We ran DFT-HSE06 on a thin film exposing the (001) face of LaCoGe₂ (~8 Å thick) and found that its computed band gap is 0.0 eV. We ran MS-PBEl on Zr₂Ta₄Mo₂Si₃Ge (C2) and found that its computed band gap is 0.0 eV. When Ti₁₃Mo₁₃Si₂C₂₄ (P1) (middle one of the dopant pairs) is calculated with DFT-r2SCAN, the shortest distance between the two Si atoms is 2.955 Å. We ran DFT-HSE06 on a sheet of Hf3ZrSeTe7 and found that its computed widest gap near the Fermi level is 0.266 eV and its computed gap between filled and empty levels is 0.266 eV. When the (11-20) face of Ga₃NPSb (P3m1) (7.5 Å thick film) is calculated with DFT-HSE06, the computed smallest direct gap is 0.946 eV. We ran DFT-HSE06 on the (110) face of Cr₄N (Fdd2) (9.4 Å thick film) and found that its work function is 3.7 eV. When a neutral O monovacancy (site 2 of 2) in scandium chromite (Pnma) (40-atom supercell, referenced to the pure elements) is calculated with DFT-r2SCAN (remark: not the ground state), the formation energy is 5.8 eV. We ran DFT-r2SCAN on a neutral B interstitial in Sc₂Pd₂Ag (P4/mbm) (30-atom supercell, referenced to the pure elements) and found that its formation energy is 1.0 eV. When the (010) face of Pb₂CdSe₂Te (Immm) (12.1 Å thick film) is calculated with DFT-PBEsol, the surface energy is 0.2 J/m². We ran DFT (LDA) on Re substituting for Mn in MnGaGe (P4/nmm) (1 in 8) and found that its density of states within about 0.4 eV of the Fermi level is 0.602 states/eV per atom, its spin polarisation near the Fermi level is -23.98 %, its net spin moment of the cell is 15.27 μB and its largest spin moment on one atom is 2.338 μB. We ran rev-vdW-DF2 on the (100) face of Sr₄Au₂N (I4/mmm) (12.6 Å thick film) and found that its density of states within about 0.2 eV of the Fermi level is 0.501 states/eV per atom. We ran DFT-PBEsol on a neutral C interstitial in Hf₂Zr₂Al₃ (Cmmm) (28-atom host supercell) and found that its density of states within about 0.4 eV of the Fermi level is 0.607 states/eV per atom.